Computed values

| Formula | Symmetry | System | Method | Computed bandgap energy [eV] | expt. |
|---|---|---|---|---|---|
| AlGa₃P₂Sb₂ | No. 160 | - | LDA | 0.00 | - |
| Nb₁₀Ge₇(11-20) | No. 162 | slab thickness = 7.8 Å | HSE06 | 0.00 | - |
| InScS₂ | - | thin film exposing the (11-20) face, approximately 7 Å thick, indexed in the ordered unit cell, with Te on the outermost S sites | HSE06 | 1.40 | - |
| RhZr₃N | - | thin film exposing the (110) face, approximately 9 Å thick, indexed in the ordered unit cell, with Sn on the outermost Zr sites | HSE06 | 0.00 | - |
| SnPb₄Te₅(001) | No. 139 | slab thickness = 16.0 Å | HSE06 | 0.95 | Pb0.8Sn0.2Te (alloy, Fm-3m): band gap 0.21 eV (300 K, p-type, electrolyte contact, near-surface region, capacitance-voltage extrapolation) |
| Ni₂Mo | No. 139 | - | HSE06 | 0.00 | - |
| Ta10Nb3 | P-1 | (010) surface, 10.8 Å film | PBEsol | 0.00 | - |
| Sc₃SiTe₂(010) | No. 12 | slab thickness = 18.0 Å | SG4 | 0.00 | - |
| SnInBr₃(11-20) | No. 161 | slab thickness = 15.9 Å | r2SCAN | 2.24 | - |
| Co₆TiZr₂P₆ | No. 69 | - | PBEsol+DMFT | 0.00 | - |
| ZnPdYb | - | thin film exposing the (001) face, around 8 angstroms thick, outermost ytterbium swapped out for yttrium | HSE06 | 0.00 | - |
| double perovskite RuNiLa₂O₆(010) | - | slab thickness = 5.6 Å | r2SCAN | 0.56 | - |
| AlGaFe(110) | No. 107 | slab thickness = 10.7 Å | PBEsol | 0.00 | - |
| In2Ga3BAs6 | Pm | - | PBEsol0 | 1.14 | - |
| tribarium tungstate(010) | No. 12 | slab thickness = 9.1 Å | HSE06 | 3.27 | - |
| BiSbV₂O₈ | No. 82 | - | RS-DDH | 2.82 | - |
| CrNb₅(010) | No. 65 | slab thickness = 13.4 Å | HSE12s | 0.00 | - |
| silver zinc phosphate(100) | No. 82 | slab thickness = 7.7 Å | GW (G₀W₀@r2SCAN) | 5.38 | - |
| Au₃Zr₂Mg | - | thin film exposing the (101) face, ~12 Å slab cut parallel to {301} of the tetragonal parent structure, with Hg occupying the outermost Au sites | HSE06 | 0.00 | - |
| yttrium tantalate(100) | No. 31 | slab thickness = 5.3 Å | HSE06 | 4.80 | bulk YTaO4 (phase not stated): optical gap 5.0 eV (luminescence excitation spectrum) |
| Hg₄CdSe₂Te₃(100) | No. 119 | slab thickness = 6.8 Å | HSE06 | 1.14 | - |
| Zn2Ge3O8 | - | (100) film, about 10 Å thick (on the ordered crystal's own axes), with Cd for the outermost Zn | HSE12s | 3.72 | - |
| ZnCaAs(010) | No. 12 | slab thickness = 4.2 Å | PBEsol | 0.19 | - |
| Nb2CSb | R-3m | (11-20) surface, 9.8 Å film | HSE06 | 0.00 | - |